We ran DFT-HSE06 on orthorhombic Ti2Ta2Zn [No. 69] and found that its DOS within ~0.2 eV of E_F is 0.763 states/eV per atom.
We ran DFT-PBEsol on the (100) face of tetragonal BaCuAlSi2 [No. 119] (film 6.5 angstroms in thickness) (remark: doubtful: the average over energy may be far from the value at the Fermi level itself, and can even change the other way) and found that its DOS within ~0.2 eV of E_F is 0.421 states/eV per atom.
When the (001) face of monoclinic VB3 [No. 12] (film 5.5 angstroms in thickness) is calculated with DFT-PBEsol, the DOS within ~0.2 eV of E_F is 0.177 states/eV per atom.
We ran MS-B86bl on the (001) surface of ZrPtSi2 [Cmcm] (9.8 Å film) and found that its DOS within ~0.2 eV of E_F is 0.416 states/eV per atom.
When the (100) surface of Zr5Ni2 [C2/c] (7.6 Å film) is calculated with DFT-HSE06, the DOS within ~0.2 eV of E_F is 0.465 states/eV per atom.
When tetragonal Sc4Zr [No. 87] is calculated with DFT-r2SCAN, the DOS within ~0.2 eV of E_F is 1.375 states/eV per atom.
When the (010) surface of CaPdCd [Pnma] (8.6 Å film) is calculated with HSEsol (remark: doubtful), the DOS within ~0.2 eV of E_F is 0.410 states/eV per atom.
We ran rev-vdW-DF2 on the (100) surface of SrAu3Si2 [C2/m] (14.6 Å film) (remark: doubtful) and found that its DOS within ~0.2 eV of E_F is 0.273 states/eV per atom.